Calculated properties

- Mo–O bond cleavage in MoO2(OH)-OMoO2OH (a cluster model of MoO3) by H3PO4 in aqueous solution, +1 explicit H₂O, etchant 1 mol/L, metal coordinates the incoming group first: r2SCAN-D4/SMD//B3LYP-D4 (remark: this method missed its lab check; includes the metal's uptake of water; the metal may hold too few waters; forms with a further bridge, which can be much lower, were left out) Gibbs energy of activation Δ‡G for TS1 measured from the isolated reactants (formation of the Mo-O bond, 25 °C) -5.9 kJ mol⁻¹, ΔG of the intermediate vs. separated reactants (bond intact, new ligand other than H2O on the metal, 25 °C) -17.3 kJ mol⁻¹, ΔG(TS2, Mo–O cleavage + H transfer) vs. separated reactants at 25 °C 5.1 kJ mol⁻¹, ΔGPC relative to isolated reactants (T = 25 °C) 11.2 kJ mol⁻¹
- Hf–O rupture in Hf(OH)3–OTi(OH)3 by H3O⁺-accompanied HF in aqueous medium (cluster model, doped or mixed HfO2), 3 additional explicit water molecules, 1 M preassociated etchant, incoming ligand binds to the metal first: r2SCAN-D4/SMD//B3LYP-D4 (remark: this method missed its lab check; includes the metal's uptake of water; the metal may hold too few waters; forms with a further bridge, which can be much lower, were left out) Gibbs energy of activation Δ‡G for TS1 measured from the isolated reactants (formation of the Hf-F bond, 25 °C) -56.2 kJ mol⁻¹, relative free energy ΔG of IM1 at 25 °C (bond still intact, new ligand other than water at the metal centre, separated reactants taken as zero) -132.9 kJ mol⁻¹, ΔG of the second intermediate vs. separated reactants (bond intact, new ligand other than H2O on the metal, 25 °C) -117.7 kJ mol⁻¹, Gibbs free energy of TS3 (Hf-O bond cleavage) relative to the separated reactants at 25 °C -70.6 kJ mol⁻¹
- the aqueous cleavage of the Si-H bond of Si(SiH3)3-H (a cluster model of silicon) by HF, 4 further explicit waters, etchant at 1 mol/L, associative path: PBE0-D3(BJ)/SMD//B3LYP-D4 (remark: this method missed its lab check; the vibrations don't confirm a saddle) free energy of TS1 with respect to the isolated reactants at 25 °C (Si–F formation with 2 H transfers) 89.0 kJ mol⁻¹
- wet HF2⁻ etch of the Si-C bond in SiF3-CH=CH2 (cluster model of low-k film, as-made or plasma-exposed), 3 additional explicit water molecules, 1 M etchant, associative mechanism: r2SCAN-D4/SMD//B3LYP-D4 (remark: this method missed its lab check; no saddle was found, so a constrained structure stands in for it) Gibbs energy of activation Δ‡G for TS1 measured from the isolated reactants (formation of the Si-F bond, 25 °C) 27.1 kJ mol⁻¹
- Si–H bond scission by HF(aq) in the SiH(SiH3)2–H cluster model of Si, 4 additional explicit water molecules, 1 M etchant, associative mechanism: ωB97M-V/C-PCM//B3LYP-D4 (remark: this method missed its lab check; no saddle was found, so a constrained structure stands in for it) Gibbs energy of activation Δ‡G for TS1 measured from the isolated reactants (formation of the Si-F bond, 25 °C) 93.5 kJ mol⁻¹
- the aqueous cleavage of the Ge-Ge bond of GeH-Ge at a corner of a ten-atom cage cut from germanium and capped with H, as on a (111) face (a cluster model of germanium) by HF2⁻, 3 further explicit waters, etchant at 1 mol/L, direct path with no adduct: LC-ωPBE-D3(BJ)/SMD//B3LYP-D4 (remark: this method missed its lab check; no saddle was found, so a constrained structure stands in for it) free energy of transition state TS1 above the separated reactants, Ge-F formation, Ge-Ge breaking and transfer of 2 H, 25 °C 180.8 kJ mol⁻¹
- H3PO4-assisted aqueous reaction of H2O with the ring cluster SiF2NH(SiH2NH)2 (a model of silicon nitride) that breaks the Si–N bond of SiF2-NH, 3 additional explicit water molecules, 1 M etchant, associative mechanism: LC-ωPBE-D3(BJ)/SMD//B3LYP-D4 (remark: this method missed its lab check; the vibrations don't confirm a saddle) Gibbs energy of activation Δ‡G for TS1 measured from the isolated reactants (formation of the Si-O bond, 25 °C) 40.4 kJ mol⁻¹
- Si-Si oxidation step for Si in HF/H2O2/H2O solution (cluster model: SiH(OH)2-SiH3), 3 extra explicit H2O, preassociated etchant at 1 mol/L, multistep oxidation: LC-ωPBE-D3(BJ)/SMD//B3LYP-D4 (remark: this method missed its lab check; in ωB97M-V/SMD it lies below a neighboring minimum, so is no barrier from that side) G(TS1) − G(separated reactants) for Si–O bond formation with H transfer at 25 °C 52.2 kJ mol⁻¹
- wet hydrolysis step breaking the Si–C bond of Si(OH)3–CH2F, a low-k film cluster model with or without prior plasma exposure, extra explicit H2O: 3, medium: pure water, mechanism: associative: r2SCAN-D4/SMD//B3LYP-D4 (remark: this method missed its lab check; in ωB97M-V/SMD it lies below a neighboring minimum, so is no barrier from that side) free energy of TS1 with respect to the isolated reactants at 25 °C (Si–O formation with 2 H transfers) 66.3 kJ mol⁻¹
- oxidation of the Ge–Ge bond in the germanium cluster model Ge(GeH3)(OH)2–GeH3 by peracetic acid in aqueous solution, 1 M etchant, +3 explicit H2O, multi-step oxidation: r2SCAN-D4/SMD//B3LYP-D4 (remark: this method missed its lab check) G(TS1) − G(separated reactants) for Ge–O bond formation with H transfer at 25 °C 64.7 kJ mol⁻¹, Gibbs free energy change for forming the intermediate adduct from the separated reactants at 25 °C 26.6 kJ mol⁻¹, Gibbs free energy of TS2 relative to separated reactants (formation of 2 Ge–O bonds, Ge–Ge and O–O cleavage, 25 °C) 50.7 kJ mol⁻¹
- the aqueous oxidation of the Si-H bond of Si(SiH3)F2-H (a cluster model of silicon) by H2O2 with HCl, 3 further explicit waters, etchant at 1 mol/L, its parts already together, multistep oxidation: DLPNO-CCSD(T)/CBS//B3LYP-D4 plus ωB97M-V/SMD solvation (remark: this method missed its lab check; in ωB97M-V/SMD it lies below a neighboring minimum, so is no barrier from that side) G(TS1) − G(separated reactants) for Si–O bond formation with H transfer at 25 °C 54.0 kJ mol⁻¹
- the aqueous cleavage of the Si-O bond of Si(OSiH3)F2-OSiH3 (a cluster model of SiO2) by F⁻, 2 further explicit waters, etchant at 1 mol/L, associative path: DLPNO-CCSD(T)/CBS//B3LYP-D4 plus ωB97M-V/SMD solvation (remark: this method missed its lab check; no saddle was found, so a constrained structure stands in for it; in ωB97M-V/SMD it lies below a neighboring minimum, so is no barrier from that side) Gibbs energy of activation Δ‡G for TS1 measured from the isolated reactants (formation of the Si-F bond, 25 °C) 34.0 kJ mol⁻¹
- the aqueous oxidation of the Si-Si bond of SiH2-SiH2 in the ring SiH2(SiH2)4 (a cluster model of amorphous silicon) by H2O2, 3 further explicit waters, etchant at 1 mol/L, multistep oxidation: ωB97M-V/SMD//B3LYP-D4 (remark: this method missed its lab check; in ωB97M-V/SMD it lies below a neighboring minimum, so is no barrier from that side) free energy of TS1 with respect to the isolated reactants at 25 °C (Si–O formation with 2 H transfers) 98.2 kJ mol⁻¹
- Si–Si bond oxidation in SiH2(SiH3)-SiH3 (Si cluster model) by aqueous HO2⁻, non-concerted oxidation, 1 mol dm⁻³ etchant, no further explicit water molecules: ωB97M-V/SMD//B3LYP-D4 (remark: this method missed its lab check; no saddle was found, so a constrained structure stands in for it; with so few waters the separated reactants lie too high, so the etchant seems too reactive) Gibbs energy of activation Δ‡G for TS1 measured from the isolated reactants (formation of the Si-O bond, 25 °C) 28.6 kJ mol⁻¹
- hydrolytic cleavage of the silicon–oxygen bond of the SiO2 model compound Si(OH)2F-OSi(OH)3 facilitated by aqueous HF, 3 additional explicit water molecules, 1 M etchant, associative mechanism: ωB97M-V/C-PCM//B3LYP-D4 (remark: this method missed its lab check) G(TS1) − G(separated reactants) for Si–O bond formation with H transfer at 25 °C 73.3 kJ mol⁻¹, relative Gibbs energy of intermediate 1 (adduct, 25 °C, separated reactants = 0) 48.3 kJ mol⁻¹, Gibbs free energy of the second transition state (H transfer) relative to the separated reactants at 25 °C 63.1 kJ mol⁻¹, ΔG(IM2) relative to isolated reactants (adduct, T = 25 °C) 57.0 kJ mol⁻¹, Gibbs free energy of TS3 (Si-O bond cleavage) relative to the separated reactants at 25 °C 62.8 kJ mol⁻¹
- attack by H2O2, with retention of its O–O bond, that ruptures the Y–O bond of an YCl2(H2O)-OY(OH)2(H2O) cluster representing Y2O3 in aqueous medium, pathway with the entering group first bound to the metal, at 1 M etchant with 3 more explicit waters: PBE0-D3(BJ)/SMD//B3LYP-D4 (remark: this method missed its lab check; includes the metal's uptake of water; the metal may hold too few waters; forms with a further bridge, which can be much lower, were left out) Gibbs energy of activation Δ‡G for TS1 measured from the isolated reactants (formation of the Y-O bond, 25 °C) -65.1 kJ mol⁻¹, ΔG of the second intermediate vs. separated reactants (bond intact, new ligand other than H2O on the metal, 25 °C) -95.9 kJ mol⁻¹, ΔG‡ for Y-O cleavage with H transfer via TS3 measured from the separated reactants at 25 °C -58.7 kJ mol⁻¹, ΔGPC relative to isolated reactants (T = 25 °C) -73.2 kJ mol⁻¹
- aqueous cleavage of the Sn-O bond of Sn(CH3)(OH)2-OSn(OH)2CH3 (a cluster model of a tin-oxo resist) by two HF, 3 additional explicit water molecules, 1 M preassociated etchant, incoming ligand binds to the metal first: LC-ωPBE-D3(BJ)/SMD//B3LYP-D4 (remark: this method missed its lab check; includes the metal's uptake of water; the metal may hold too few waters; forms with a further bridge, which can be much lower, were left out) G(TS1) − G(separated reactants) for Sn–F bond formation with H transfer at 25 °C -14.9 kJ mol⁻¹, relative free energy ΔG of IM1 at 25 °C (bond still intact, new ligand other than water at the metal centre, separated reactants taken as zero) -59.7 kJ mol⁻¹, free energy of the Sn–F bond-forming/H-transfer transition state TS2 at 25 °C relative to the reactants at infinite separation -41.6 kJ mol⁻¹, ΔG of the second intermediate vs. separated reactants (bond intact, new ligand other than H2O on the metal, 25 °C) -81.9 kJ mol⁻¹, Gibbs free energy of TS3 (Sn-O bond cleavage) relative to the separated reactants at 25 °C -44.4 kJ mol⁻¹
- Si-Si bond-breaking attack of OH⁻(aq) on the SiF3-SiH(SiH3)2 cluster model of silicon, 3 additional explicit water molecules, 1 M etchant, associative mechanism: LC-ωPBE-D3(BJ)/SMD//B3LYP-D4 (remark: this method missed its lab check; no saddle was found, so a constrained structure stands in for it) G(TS1) − G(separated reactants) for Si–O bond formation with H transfer at 25 °C 35.6 kJ mol⁻¹
- oxidative reaction between the HO2⁻ ion and the Si–H bond of SiH(SiH3)F–H (a molecular model of silicon) in aqueous medium, 1 M etchant, +3 explicit H2O, multi-step oxidation: ωB97M-V/C-PCM//B3LYP-D4 (remark: this method missed its lab check; no saddle was found, so a constrained structure stands in for it) Gibbs energy of activation Δ‡G for TS1 measured from the isolated reactants (formation of the Si-O bond, 25 °C) 16.7 kJ mol⁻¹
- aqueous cleavage of the Si-O bond of Si((CH2)3NH2)(OH)2-OSiH3 (a cluster model of a low-k film or a silane's monolayer) by acid hydrolysis with H3O⁺, 3 additional explicit water molecules, 1 M etchant, associative mechanism: PBE0-D3(BJ)/SMD//B3LYP-D4 (remark: this method missed its lab check; a structure keeps a stray imaginary mode) Gibbs energy of activation Δ‡G for TS1 measured from the isolated reactants (formation of the Si-O bond, 25 °C) 28.7 kJ mol⁻¹
- Si–Si bond oxidation in Si(SiH3)F2-SiH3 (Si cluster model) by aqueous HO2⁻, +1 explicit H2O, [etchant] = 1 M, multi-step oxidation mechanism: ωB97M-V/C-PCM//B3LYP-D4 (remark: this method missed its lab check; no saddle was found, so a constrained structure stands in for it; with so few waters the separated reactants lie too high, so the etchant seems too reactive) Gibbs energy of activation Δ‡G for TS1 measured from the isolated reactants (formation of the Si-O bond, 25 °C) 14.3 kJ mol⁻¹
- the aqueous cleavage of the Ge-Si bond of GeH2(SiH3)-SiH3 (a cluster model of SiGe) by water, 6 further explicit waters, in pure water, direct path with no adduct: LC-ωPBE-D3(BJ)/SMD//B3LYP-D4 (remark: this method missed its lab check; no saddle was found, so a constrained structure stands in for it) Gibbs energy of the first transition state relative to the separated reactants (Ge-O forms, Ge-Si breaks and 2 H transfers, 25 °C) 198.9 kJ/mol
- OH⁻-induced rupture of the Si–Si bond in the model SiGe cluster SiF3-Si(GeH3)3 in water, 3 additional explicit water molecules, 1 M etchant, associative mechanism: r2SCAN-D4/SMD//B3LYP-D4 (remark: this method missed its lab check) free energy of TS1 with respect to the isolated reactants at 25 °C (Si–O formation with 2 H transfers) 34.3 kJ mol⁻¹, relative Gibbs energy of intermediate 1 (adduct, 25 °C, separated reactants = 0) -66.5 kJ mol⁻¹, G_rel(TS2) at 25 °C (Si–O bond making, isolated reactants = 0) -29.8 kJ mol⁻¹, ΔG(IM2) relative to isolated reactants (adduct, T = 25 °C) -32.6 kJ mol⁻¹, free energy of the third TS referenced to infinitely separated reactants (Si–Si breaks) at 25 °C -14.5 kJ mol⁻¹, relative Gibbs energy of IM3 at 25 °C (bond broken, new group bound to the center, separated reactants = 0) -43.9 kJ mol⁻¹
- the aqueous oxidation of the Ge-Si bond of GeH3-SiH3 (a cluster model of SiGe) by H2O2 with HF, 3 further explicit waters, etchant at 1 mol/L, its parts already together, multistep oxidation: ωB97M-V/SMD//B3LYP-D4 (remark: this method missed its lab check; no saddle was found, so a constrained structure stands in for it; in ωB97M-V/SMD it lies below a neighboring minimum, so is no barrier from that side) Gibbs energy of activation Δ‡G for TS1 measured from the isolated reactants (formation of the Si-O bond, 25 °C) 108.2 kJ mol⁻¹
- Ga–N bond cleavage in Ga(OH)2(H2O)-NHGa(OH)2(H2O) (a cluster model of GaN) by H2SO4 in aqueous solution, 3 additional explicit water molecules, 1 M preassociated etchant, incoming ligand binds to the metal first: PBE0-D3(BJ)/SMD//B3LYP-D4 (remark: this method missed its lab check; includes the metal's uptake of water; the metal may hold too few waters; forms with a further bridge, which can be much lower, were left out) Gibbs energy of activation Δ‡G for TS1 measured from the isolated reactants (formation of the Ga-O bond, 25 °C) -26.5 kJ mol⁻¹, ΔGPC relative to isolated reactants (T = 25 °C) -79.9 kJ mol⁻¹
- cleavage of the Ge–Ge bond in GeH2(GeH3)-GeH3 (Ge cluster model) by F⁻ in aqueous solution, with 4 extra water molecules treated explicitly, 1 mol L⁻¹ etchant, direct pathway involving no adduct: r2SCAN-D4/SMD//B3LYP-D4 (remark: this method missed its lab check; no saddle was found, so a constrained structure stands in for it) G_rel of the first TS (Ge-F forming, Ge-Ge breaking) at 25 °C, referenced to the free reactants 143.7 kJ mol⁻¹, G_rel(TS2) at 25 °C (Ge–O bond making, isolated reactants = 0) 140.8 kJ mol⁻¹
- NH2OH-induced Zr-O bond rupture in the Zr(OH)3-OZr(OH)3 cluster model of ZrO2 in aqueous media with the reagent's O as the donor atom, pathway with the entering group first bound to the metal, at 1 M etchant with 3 more explicit waters: LC-ωPBE-D3(BJ)/SMD//B3LYP-D4 (remark: this method missed its lab check; in ωB97M-V/SMD it lies below a neighboring minimum, so is no barrier from that side; includes the metal's uptake of water; the metal may hold too few waters; forms with a further bridge, which can be much lower, were left out) G(TS1) − G(separated reactants) for Zr–O bond formation with H transfer at 25 °C -51.0 kJ mol⁻¹
- HF2⁻-mediated Si-Si bond rupture of SiF3-SiH2PH2 in aqueous solution, a cluster model of n-type (P-doped) Si, 3 additional explicit water molecules, 1 M etchant, associative mechanism: r2SCAN-D4/SMD//B3LYP-D4 (remark: this method missed its lab check; no saddle was found, so a constrained structure stands in for it) Gibbs energy of activation Δ‡G for TS1 measured from the isolated reactants (formation of the Si-F bond, 25 °C) 27.5 kJ mol⁻¹
- the aqueous cleavage of the Si-O bond of Si(CH3)2-O in the ring Si(CH3)2O(SiH2O) (a cluster model of a low-k organosilicate) by F⁻, 3 further explicit waters, etchant at 1 mol/L, associative path: LC-ωPBE-D3(BJ)/SMD//B3LYP-D4 (remark: this method missed its lab check) Gibbs energy of activation Δ‡G for TS1 measured from the isolated reactants (formation of the Si-F bond, 25 °C) 40.1 kJ mol⁻¹, Gibbs free energy change for forming the intermediate adduct from the separated reactants at 25 °C 15.3 kJ mol⁻¹, relative free energy of TS2 at 25 °C (Si-O cleavage, separated reactants taken as zero) 20.7 kJ mol⁻¹, ΔGPC relative to isolated reactants (T = 25 °C) -51.8 kJ mol⁻¹
- rupture of the Si–O bond of the HSQ model compound SiH2(OSiH3)–OSiH3 by the F⁻ anion in aqueous media, 3 additional explicit water molecules, 1 M etchant, associative mechanism: DLPNO-CCSD(T)/CBS//B3LYP-D4 plus ωB97M-V/SMD solvation (remark: this method missed its lab check; no saddle was found, so a constrained structure stands in for it) Gibbs energy of activation Δ‡G for TS1 measured from the isolated reactants (formation of the Si-F bond, 25 °C) 53.4 kJ mol⁻¹, relative free energy of TS2 at 25 °C (Si-O cleavage, separated reactants taken as zero) 71.0 kJ mol⁻¹
- the aqueous oxidation of the Si-Si bond of SiF3-SiH2SiH3 (a cluster model of silicon) by HO2⁻, 3 further explicit waters, etchant at 1 mol/L, multistep oxidation: ωB97M-V/SMD//B3LYP-D4 (remark: this method missed its lab check; no saddle was found, so a constrained structure stands in for it) G(TS1) − G(separated reactants) for Si–O bond formation with H transfer at 25 °C 17.4 kJ mol⁻¹
- the aqueous cleavage of the Si-N bond of SiF3-NHCH3 (a cluster model of SiCN) by HF2⁻, 3 further explicit waters, etchant at 1 mol/L, associative path: ωB97M-V/SMD//B3LYP-D4 (remark: this method missed its lab check; no saddle was found, so a constrained structure stands in for it; in ωB97M-V/SMD it lies below a neighboring minimum, so is no barrier from that side) Gibbs energy of activation Δ‡G for TS1 measured from the isolated reactants (formation of the Si-F bond, 25 °C) 24.5 kJ mol⁻¹